First-principles data

compound; symmetry; case; functional; remark; result
titanium cobalt germanide TiCoGe; P-62m, no. 189; -; DFT (LDA); doubtful: the average over energy may be far from the value at the Fermi level itself, and can even change the other way; density of electronic states g(E) within roughly 0.2 eV on either side of the Fermi level 0.819 states/eV per atom
Ag-Cu-Al compound AgCu2Al; I4/mmm, no. 139; -; DFT-PBEsol; without LO-TO splitting; highest-frequency Γ mode without LO–TO splitting 270 cm^-1
rubidium lithium sulfide RbLiS; F-43m, no. 216; -; DFT-r2SCAN; -; minimum optical phonon frequency ω_min at the Γ point (imaginary modes negative) 103.7 cm^-1
NbSi2C3; I-4m2, no. 119; -; MS-B86bl; -; average volume per atom 11.8 A^3/atom
ordered Mg0.5Zn0.5Te; P-4m2, no. 115; -; DFT-PBEsol; -; minimum optical phonon frequency ω_min at the Γ point (imaginary modes negative) 49.14 cm^-1
FrCs3Br4; Cmmm; -; B1WC; -; theoretical E_g (direct) 5.443 eV
PtSSe; R-3m, no. 166; +5.4% shear strain between [1-100] and [0001]; r2SCAN+D3(BJ); -; minimum optical phonon frequency ω_min at the Γ point (imaginary modes negative) 28.36 cm^-1
weberite-type La3TaO7; Cmcm, no. 63; -2% uniaxial strain along [010]; DFT-PBEsol; -; average volume per atom 14.5 A^3/atom
Rb2SrSnS4; I-42m; -; SevenNet-0+D3(BJ) (machine-learned potential); -; average volume per atom 28.5 A^3/atom
ordered Na2Se0.75S0.25; Pm-3m, no. 221; -; DFT-PBEsol; -; "aggregate shear-wave velocity V_S 2.533 km/s; θ_D from the mean sound velocity 286.3 K"
Ti3CoIr2Al6; Cmmm; at 10 GPa; DFT-r2SCAN; without LO-TO splitting; highest-frequency Γ mode without LO–TO splitting 411 cm^-1
RbBiSeTe; R3m, no. 160; -; MACE-MPA-0 (machine-learned potential); -; average volume per atom 36.6 A^3/atom
La2MgZnN; P4/mmm; -; PBEsol+SOC; -; density of electronic states g(E) within roughly 0.4 eV on either side of the Fermi level 0.695 states/eV per atom
Ni-Ag compound NiAg5; Cmmm, no. 65; -0.75% biaxial strain in the (001) plane; DFT-r2SCAN; -; minimum optical phonon frequency ω_min at the Γ point (imaginary modes negative) 96.27 cm^-1
LaHg3Al; I4mm; +1% biaxial strain in the (001) plane; DFT-PBEsol; -; "density of electronic states g(E) within roughly 0.2 eV on either side of the Fermi level 0.425 states/eV per atom; strain energy per atom 1.205 meV per atom; avg. in-plane stress (+ = tension) 0.838 GPa"
CsMg4PAs2; P4/mmm; at 1.5 GPa; DFT-r2SCAN; without LO-TO splitting; highest-frequency Γ mode without LO–TO splitting 333 cm^-1
lead tin selenide Pb3Sn2Se5; Immm, no. 71; on the lattice of Pb3Sn2S5; DFT-r2SCAN; -; "average nearest-neighbour interatomic distance 2.928 angstrom; mean distance d_avg of the 6 nearest atoms from the Se site 2.957 angstrom"
PdSbAs; Pmn2_1, no. 31; -0.8% biaxial strain in the (001) plane; DFT-PBEsol; -; "density of electronic states g(E) within roughly 0.2 eV on either side of the Fermi level 0.414 states/eV per atom; strain energy per atom 1.690 meV per atom; avg. in-plane stress (+ = tension) -1.597 GPa"
zinc tantalum nitride ZnTaN2; P4/mmm, no. 123; on the lattice of MgTaN2; DFT-r2SCAN; -; "average nearest-neighbour interatomic distance 2.131 angstrom; mean distance d_avg of the 6 nearest atoms from the Zn site 2.164 angstrom"
tin mercury lead sulfide Sn3Hg2PbS6; P-31m, no. 162; -; DFT-HSE06; -; theoretical energy gap 0.00 eV
zirconium niobium aluminum carbide Zr3NbAl2C2; P3m1, no. 156; -; DFT-PBEsol; -; heat of formation -0.68 eV per atom
BaScSiF; P4/nmm, no. 129; +1.5% biaxial strain in the (100) plane; HISS; doubtful: the k-points may have missed a band edge, or a crossing of bands; theoretical energy gap 1.53 eV
Ir-Pt compound Ir2Pt; Immm, no. 71; -; DFT-PBEsol; -; "density of electronic states g(E) within roughly 0.2 eV on either side of the Fermi level 1.226 states/eV per atom; average Fermi velocity 4.572 10⁵ m/s; Hill-averaged shear modulus G_H 178.6 GPa; Young's modulus E in the Hill approximation 458.8 GPa; Poisson's ratio (Voigt–Reuss–Hill average) 0.284; polycrystalline P-wave velocity 5.154 km/s"
LaSCl; Pnma, no. 62; -; DFT-HSE06; -; theoretical E_g (direct) 2.734 eV